First-principles data

## rhombohedral Fe4NiGa2 (R-3m), -0.75% biaxial strain parallel to (0001)
r²SCAN results
DOS within ~0.2 eV of EF: 0.472 states/eV per atom
spin polarisation near the Fermi level: -21.27 %
largest local spin magnetic moment μ_spin: 2.603 Bohr magnetons
strain-induced change in total energy: 1.702 meV/atom
average in-plane stress (tensile positive): -2.811 GPa

## hexagonal V2CrN (P6_3/mmc), at the lattice parameters of Ti2CrN
r²SCAN results
remark: doubtful
DOS within ~0.2 eV of EF: 0.841 states/eV per atom
spin polarisation near the Fermi level: -13.28 %
largest local spin magnetic moment μ_spin: 3.371 Bohr magnetons

## TiNb3W3Al (R3), +0.75% uniaxial strain along [11-20]
GGA-PBEsol results
DOS within ~0.2 eV of EF: 0.642 states/eV per atom
strain-induced change in total energy: 0.734 meV/atom
uniaxial stress (+ tensile, − compressive): 1.885 GPa

## tetragonal VZrInAl (P4mm)
r2SCAN+SOC results
DOS within ~0.2 eV of EF: 0.603 states/eV per atom